Computed values

The (100) surface of NiAu2In (I4/mmm) (6.1 Å film) was studied in r2SCAN meta-GGA, where its average distance from each atom to its closest neighbor equals 2.739 Å, its slab thickness d between the centres of the outermost atoms equals 4.664 Å and its shortest interatomic contact equals 2.614 Å.
Within HSE06 hybrid DFT, a (100)-oriented surface of silver zinc phosphate (I4̄) (slab thickness = 5.1 Å) is found to have an average distance from each atom to its closest neighbor of 1.676 Å, a slab thickness d between the centres of the outermost atoms of 4.766 Å and a shortest interatomic contact of 1.500 Å.
Within HSE06 hybrid DFT, a (010)-oriented surface of Al₃P₂Sb (Imm2) (slab thickness = 12.1 Å) is found to have an average distance from each atom to its closest neighbor of 2.400 Å, a slab thickness d between the centres of the outermost atoms of 10.46 Å and a shortest interatomic contact of 2.342 Å.
Within r2SCAN meta-GGA, a (110)-oriented surface of In₂SbTe (P4/mmm) (slab thickness = 12.2 Å) is found to have an average distance from each atom to its closest neighbor of 2.989 Å, a slab thickness d between the centres of the outermost atoms of 9.790 Å and a shortest interatomic contact of 2.943 Å.
A (001)-oriented surface of BiF₂Cl (Cmcm) (slab thickness = 3.6 Å) was studied in HSE06 hybrid DFT, where its average distance from each atom to its closest neighbor equals 2.359 Å, its slab thickness d between the centres of the outermost atoms equals 2.600 Å and its shortest interatomic contact equals 2.323 Å.
A (112̄0)-oriented surface of UAuSn (P6₃/mmc) (slab thickness = 7.5 Å) was studied in DFT (PBEsol), where its average distance from each atom to its closest neighbor equals 2.884 Å, its slab thickness d between the centres of the outermost atoms equals 5.237 Å and its shortest interatomic contact equals 2.882 Å.
Within r2SCAN meta-GGA, a (112̄0)-oriented surface of CaYS₂ (P6₃/mmc) (slab thickness = 7.7 Å) is found to have an average distance from each atom to its closest neighbor of 2.683 Å, a slab thickness d between the centres of the outermost atoms of 5.948 Å and a shortest interatomic contact of 2.631 Å.
Within DFT (PBEsol), a (100)-oriented surface of Zn₂Sn₂GeO₈ (C2/m) (slab thickness = 15.6 Å) is found to have an average distance from each atom to its closest neighbor of 1.943 Å, a slab thickness d between the centres of the outermost atoms of 14.32 Å and a shortest interatomic contact of 1.877 Å.
A (110) film of VMnAl₂ (roughly 12 Å in thickness, outermost Al sites occupied by Si) was studied in DFT (PBEsol) (remark: doubtful), where its average distance from each atom to its closest neighbor equals 2.453 Å, its thickness t measured between outermost atomic centres equals 10.78 Å and its distance from a substituent to the closest unsubstituted atom of the slab equals 2.527 Å.
A (110)-oriented surface of Zr₄ZnIn (C2/m) (slab thickness = 10.9 Å) was studied in r2SCAN meta-GGA, where its average distance from each atom to its closest neighbor equals 2.890 Å, its slab thickness d between the centres of the outermost atoms equals 8.943 Å and its shortest interatomic contact equals 2.784 Å.
Within DFT (PBEsol), a (311)-oriented surface of L12 TaCo₃ (Pm3̄m) (slab thickness = 6.5 Å) is found to have an average distance from each atom to its closest neighbor of 2.399 Å, a slab thickness d between the centres of the outermost atoms of 5.197 Å and a shortest interatomic contact of 2.330 Å.
Within r2SCAN meta-GGA, a (112̄0)-oriented surface of RbPbTlBr₆ (P312) (slab thickness = 3.8 Å) is found to have an average distance from each atom to its closest neighbor of 2.743 Å, a slab thickness d between the centres of the outermost atoms of 3.468 Å and a shortest interatomic contact of 2.587 Å.
A (0001) film of barium (roughly 14 Å in thickness, outermost Ba sites occupied by Ca) was studied in DFT (PBEsol), where its average distance from each atom to its closest neighbor equals 4.017 Å, its thickness t measured between outermost atomic centres equals 9.859 Å and its distance from a substituent to the closest unsubstituted atom of the slab equals 4.017 Å.
Within r2SCAN+rVV10, a sheet of ordered PtS₀.₅SeTe₀.₅ (P2₁) (layer count 1) is found to have an average distance from each atom to its closest neighbor of 2.378 Å, a thickness t measured between outermost atomic centres of 1.829 Å, an a-axis lattice constant of 5.647 Å and a unit cell dimension b of 5.845 Å.
A (110)-oriented surface of MoCo₃Al₂ (P4/mmm) (slab thickness = 3.9 Å) was studied in DFT (PBEsol), where its average distance from each atom to its closest neighbor equals 2.416 Å, its slab thickness d between the centres of the outermost atoms equals 2.365 Å and its shortest interatomic contact equals 2.398 Å.
Within DFT (PBEsol), a (110) film of Nb₄VC₅ (≈9-Å-thick layer, film plane {321} in the underlying cubic frame, outermost Nb exchanged for Ta) is found to have an average distance from each atom to its closest neighbor of 2.060 Å, a thickness t measured between outermost atomic centres of 7.880 Å and a distance from a substituent to the closest unsubstituted atom of the slab of 1.995 Å.